Task: estimate the DSH result for ordered CaAs0.25P2.75 (space group P1) (biaxially strained by -1% in the (100) plane).
Answer: computed VBM–CBM gap 1.92 eV

Q: What does MS-B86bl give for Ru5Si (space group Cmmm) (remark: doubtful: it includes the strain energy of another functional's geometry)?
A: The enthalpy of formation is 0.00 eV per atom.

Q: What does HSE06 hybrid DFT give for MoCrLa2O8 (space group C2) (remark: doubtful: the cell and its end members may not have kept one structure)?
A: The excess enthalpy over a mechanical mixture of C2/c LaMoO4 and C2/c LaCrO4 is -77.31 meV/atom.

Q: What does DFT (PBEsol) give for SnMg3Se4 (space group P4/mmm)?
A: The lowest zone-center optical phonon frequency (negative if imaginary) is 48.03 cm^-1.

Task: estimate the r2SCAN meta-GGA result for BaAgZnIn (space group R3m).
Answer: enthalpy of formation -0.29 eV per atom

Task: estimate the DFT (PBEsol) result for ZrSc2Ba3O9 (space group P-3m1) (biaxially strained by +4.5% in the (11-20) plane).
Answer: lowest zone-center optical phonon frequency (negative if imaginary) 57.49 cm^-1

Q: What does HSE06 hybrid DFT give for Bi2Al2Ca (space group R-3m)?
A: The computed VBM–CBM gap is 0.00 eV.

Q: What does r2SCAN meta-GGA give for PdBa4P (space group P2/m)?
A: The mean density of states in a window of roughly ±0.4 eV centred on EF is 0.681 states/eV per atom.

Task: estimate the r2SCAN meta-GGA result for Pb3Sn2S4Se (space group R3m).
Answer: a 4.209 Å, density ρ 6.718 g/cm^3 and average nearest-neighbor distance 2.955 Å

Q: What does r2SCAN+rVV10 give for PtMgBaO3 (space group C2/m)?
A: The atomic volume is 14.5 Å3/atom.

Task: estimate the rVV10 result for AuLuSTe (space group R-3m).
Answer: enthalpy of formation -1.00 eV per atom

Q: What does PET-OMAD-S (machine-learned potential) give for In2ScBa (space group P4/mmm)?
A: The c11 is 42.53 GPa, the c12 is 42.43 GPa, the c13 is 34.66 GPa, the c33 is 67.92 GPa and the c44 is 33.87 GPa.